Calculated properties

SnNiRhCeSb [P4/nmm] | PBEsol | ΔE_f: -0.70 eV/atom
Ge3SeTe2 [Immm] | HSE06 | computed minimum vertical band gap: 0.412 eV
Al6GaSb4As3 [R3m] | PBEsol (remark: doubtful: the gap is so narrow that the bands may be inverted) | effective mass of electrons: 0.07 m0
Na4TeO5 [I4], (110)-plane biaxial strain: +0.5% | HLE16 | effective mass of electrons: 0.97 m0
AgRbC2 [P42/mmc] | PBEsol | C33: 12.56 GPa | C44: 2.16 GPa | median energy of optical transitions: 5.387 eV | Hill-averaged Poisson ratio: 0.298
In3Ga4NAs6 [Cm] | r²SCAN | computed band gap: 0.00 eV
ReCs2F6 [P-3m1], (0001) plane strained biaxially by +1.5%, remaining dimensions unchanged | HSE06 | net spin moment: 0.33 μ_B/atom
PdLaSi2 [Cmcm], (001) plane strained biaxially by +2.25%, remaining dimensions unchanged | PBEsol | computed band gap: 0.00 eV